Computed values

Y7Rh2Te2 (Imm2) | DFT (r2SCAN) | resistivity times mean free path along worst axis: 111 ×10⁻¹⁶ Ω m²
Zr-Co-Zn compound ZrCo<sub>8</sub>Zn<sub>3</sub> (P3m1) | DFT (r2SCAN) | resistivity times mean free path along worst axis: 14.2 ×10⁻¹⁶ Ω m² | spin polarisation of current: 34 %
YbV(AsO<sub>4</sub>)<sub>2</sub> (C2/m) | r2SCAN+U | resistivity times mean free path along worst axis: 316 ×10⁻¹⁶ Ω m² | spin polarisation of current: 100 %
CaRh3GaGe (P-6m2) | DFT (r2SCAN) | resistivity times mean free path along worst axis: 31.1 ×10⁻¹⁶ Ω m²
W-Mo-Co compound WMoCo (Fddd) | DFT (r2SCAN) | resistivity times mean free path along worst axis: 20.8 ×10⁻¹⁶ Ω m²
Ta4CrMn (P4/mmm) | DFT (r2SCAN) | resistivity times mean free path along worst axis: 17.4 ×10⁻¹⁶ Ω m² | spin polarisation of current: -5 %
Pt12CuZn3 (P4/mmm) | DFT (r2SCAN) | resistivity times mean free path along worst axis: 9.24 ×10⁻¹⁶ Ω m²
niobium aluminum boride (Nb<sub>3</sub>AlB<sub>4</sub>) (Pmmm) | DFT (r2SCAN) | resistivity times mean free path along worst axis: 25.3 ×10⁻¹⁶ Ω m²
Sc<sub>4</sub>TeSe (P2<sub>1</sub>/m) | DFT (r2SCAN) | resistivity times mean free path along worst axis: 37.6 ×10⁻¹⁶ Ω m² | spin polarisation of current: 28 %
Mg-Co-Sn compound MgCo<sub>4</sub>Sn<sub>6</sub> (I-42m) | DFT (r2SCAN) | resistivity times mean free path along worst axis: 35.3 ×10⁻¹⁶ Ω m²
Sc-Ru-Sn compound Sc<sub>5</sub>Ru<sub>6</sub>Sn (Cmmm) | DFT (r2SCAN) | resistivity times mean free path along worst axis: 11.8 ×10⁻¹⁶ Ω m²
Y<sub>6</sub>Sb<sub>3</sub>PSe<sub>2</sub> (C2/m) | r2SCAN+rVV10 | resistivity times mean free path along worst axis: 27.2 ×10⁻¹⁶ Ω m²
HfZrTiPd<sub>4</sub>As<sub>4</sub> (Pm) | DFT (r2SCAN) | resistivity times mean free path along worst axis: 189 ×10⁻¹⁶ Ω m²
Sc5ZrIr4 (P4/mmm) | DFT (r2SCAN) | resistivity times mean free path along worst axis: 36.3 ×10⁻¹⁶ Ω m²
Ni15Zn4Al (P4/mmm) | DFT (r2SCAN) | resistivity times mean free path along worst axis: 12.6 ×10⁻¹⁶ Ω m² | spin polarisation of current: 22 %
Pd<sub>5</sub>Te<sub>8</sub>Se<sub>2</sub> (Cm) | r2SCAN+rVV10 | resistivity times mean free path along worst axis: 19.8 ×10⁻¹⁶ Ω m²